Computed values

Calculations on orthorhombic LaAl2SnSi (Cmcm) with PET-OMat-S (machine-learned potential) yield a formation energy of -0.30 eV/atom.
With PBEsol, we obtain for tetragonal Co4Pt5Ni4 (I4/m) a lowest optical phonon at the zone centre (negative if imaginary) of 90.10 cm⁻¹.
With vdW-DF3-opt2, we obtain for CsMg2Zn2As3 (P-4m2) a calculated widest gap near the Fermi level of 0.965 eV and a calculated gap between filled and empty levels of 0.965 eV.
Calculations on the (110) surface of ScNbCo2Sb2 (Pmn21) (11.3 Å film) with r2SCAN+rVV10 yield an ionization energy of 3.97 eV.
Calculations on the Al_Nb defect in cubic NbO (Pm-3m) (1-in-12 replacement) with HSE06 yield a substitution energy of 0.89 eV.
With mBEEF, we obtain for the Co_Sn⁰ defect in tetragonal MnCo2Sn (P4/mmm) (32-atom cell, μi = μi(pure element)) (remark: doubtful: it includes the strain energy of another functional's geometry) a formation energy of 0.17 eV.
Calculations on Na5RuO4 (C2/m) with r2SCAN yield a volume of 14.2 Å³/atom.
Calculations on the (11-20) surface of MgInVCl6 (P312) (9.5 Å film) with HSE06 yield an electron affinity of 4.93 eV.
Calculations on the Sn_Te⁰ defect (next to 1 Sn and 2 Zr) in orthorhombic ZrSnTe4 (Imma) (24-atom cell, μi = μi(pure element)) with r2SCAN+SOC (remark: doubtful: it includes the strain energy of another functional's geometry) yield a formation energy of 1.03 eV.
With r2SCAN+SOC, we obtain for the Te_B defect in AlB2-type HfB2 (1-in-16 replacement) a substitution energy of 10.28 eV.
With PBEsol+DMFT, we obtain for a vanadium-for-Ti substitution in Heusler TiCu2Al (dopant: V, 12.5%) a largest lasting moment of a d shell in the paramagnet of 1.626 μB and a largest instantaneous moment of a d shell of 2.480 μB.
With PBEsol, we obtain for a neutral Zr vacancy in Hf2ZrC3 (C2/m) (24-atom cell) a density of states within about 0.4 eV of the Fermi level of 0.328 states/eV per atom.